| Compound | Space group | System | Functional | Remark | EFS(CH₄ dissociation, adjacent fragments, r²SCAN) [eV] |
|---|---|---|---|---|---|
| ErMn2Si2 | I4/mmm | (001) surface | r²SCAN | on the Er side of (001), nearest to Er and Si | 0.07 |
| Y2Ni2Sn | Immm | (112) surface | r²SCAN | on (112), next to Ni and Y | -0.22 |
| HfNi12In2Ga13 | I-4m2 | (101) surface | r²SCAN | on the Ni side of (101), C next to In and Ni, H to Ga and Ni | 1.20 |
| Ba1 Hf1 N2 | P4/nmm, #129 | (001) slab | r²SCAN | on (001), C next to Ba, H to N | 0.03 |
| Co3NiAlSi3 | Pm | (011) surface | r²SCAN | on the AlSi side of (011), C next to Co, H to Al and Co | 0.69 |
| Ir14 Mo10 Ru15 Zn21 | C2/m, #12 | (001) slab | r²SCAN | on the second side of (001), nearest to Ru | 0.32 |
| In1 P3 | R-3m, #166 | (0001) slab | r²SCAN | on (0001), nearest to In and P | 0.19 |
| Ir1 Nb1 Ta1 | Cmmm, #65 | (001) slab | r²SCAN | on the Nb6Ir5 side of (001), C next to Nb, H to Nb and Ta | -1.41 |
| Ac1 Ga1 In1 Ir1 Ni1 | P4/nmm, #129 | (001) slab | r²SCAN | on the second side of (001), C next to Ac and Ni, H to Ni | -1.00 |
| Na4Mg4CoBi3 | C2/m | (001) surface | r²SCAN | on (001), C next to Co, H to Co, Mg and Na | -0.68 |
| GaNb4Se8 | R3m | (11-20) surface | r²SCAN | on (11−20), nearest to Nb | 0.76 |
| Ga1 Mn1 Rh2 Ru1 Si1 | P3m1, #156 | (0001) slab | r²SCAN | on the Rh side of (0001), next to Rh | 0.90 |